DFT (LDA) gives orthorhombic F8IRb (Amm2, no. 38) a net spin moment of 0.00 μ_B/atom.
DFT-r2SCAN predicts that Rb3Ag3Sb2 (R-3m) has an enthalpy of formation of -0.42 eV atom⁻¹.
DFT-r2SCAN predicts that tetragonal OsSc2 (I4/mmm, no. 139) has a ρ of 7.67 g/cc, a cohesion energy of 5.83 eV atom⁻¹ and a density of states at the Fermi energy of 0.31 per eV per atom.
DFT-r2SCAN predicts that TaWNi3Ir3 (P-6m2) has a largest site-resolved magnetic moment of 0.20 Bohr magnetons, a volume magnetization μ_0M of 0.09 T, an abs(P(E_F)) of 9 % and an energy of the lowest non-ferromagnetic order relative to the ferromagnetic state of 1 meV per magnetic atom.